Simulation summary

1. CaB2O4 (C2/c), temperature: 300: HSE06 hybrid DFT lattice thermal conductivity along the most conductive direction at 300 K from the Boltzmann transport equation with HSE06 8.76 W/(m·K), isotropic average of κl at 300 K in the absence of isotopic disorder (HSE06 Boltzmann transport calculation) 5.15 W/(m·K), τ_4ph⁻¹/τ_tot⁻¹ for heat-carrying phonons at T = 300 K (HSE06, Boltzmann equation) 21.7 %, Λ50 at 300 K (phonon BTE, HSE06) 6.4 nm, BTE-calculated a-axis lattice thermal conductivity κL at T = 300 K at the HSE06 level 3.34 W/(m·K), κ_lat along the b axis at 300 K from the phonon Boltzmann equation in HSE06 8.76 W/(m·K)
2. Si₃P₄ (C2/m), temperature: 300: HSE06 hybrid DFT lattice thermal conductivity along the most conductive direction at 300 K from the Boltzmann transport equation with HSE06 55.99 W/(m·K), isotropic average of κl at 300 K in the absence of isotopic disorder (HSE06 Boltzmann transport calculation) 25.92 W/(m·K), τ_4ph⁻¹/τ_tot⁻¹ for heat-carrying phonons at T = 300 K (HSE06, Boltzmann equation) 8.7 %, Λ50 at 300 K (phonon BTE, HSE06) 129.4 nm, BTE-calculated a-axis lattice thermal conductivity κL at T = 300 K at the HSE06 level 17.21 W/(m·K), κ_lat along the b axis at 300 K from the phonon Boltzmann equation in HSE06 55.99 W/(m·K)
3. zinc aluminate spinel, temperature: 300: HSE06 hybrid DFT lattice thermal conductivity along the most conductive direction at 300 K from the Boltzmann transport equation with HSE06 29.38 W/(m·K), isotropic average of κl at 300 K in the absence of isotopic disorder (HSE06 Boltzmann transport calculation) 30.36 W/(m·K), τ_4ph⁻¹/τ_tot⁻¹ for heat-carrying phonons at T = 300 K (HSE06, Boltzmann equation) 2.5 %, Λ50 at 300 K (phonon BTE, HSE06) 115.4 nm, BTE-calculated a-axis lattice thermal conductivity κL at T = 300 K at the HSE06 level 29.38 W/(m·K), κ_lat along the b axis at 300 K from the phonon Boltzmann equation in HSE06 29.38 W/(m·K); vs experimental value: thermal conductivity = 27.3 W/(m K) (ceramic, 97.0% dense, xenon flash)
4. zircon lutetium orthovanadate, temperature: 300: HSE06 hybrid DFT lattice thermal conductivity along the most conductive direction at 300 K from the Boltzmann transport equation with HSE06 7.22 W/(m·K), isotropic average of κl at 300 K in the absence of isotopic disorder (HSE06 Boltzmann transport calculation) 6.40 W/(m·K), τ_4ph⁻¹/τ_tot⁻¹ for heat-carrying phonons at T = 300 K (HSE06, Boltzmann equation) 6.3 %, Λ50 at 300 K (phonon BTE, HSE06) 25.4 nm, BTE-calculated a-axis lattice thermal conductivity κL at T = 300 K at the HSE06 level 5.97 W/(m·K), κ_lat along the b axis at 300 K from the phonon Boltzmann equation in HSE06 5.97 W/(m·K); vs experimental value: thermal conductivity = 9.77 W/(m K) (zircon type, along c)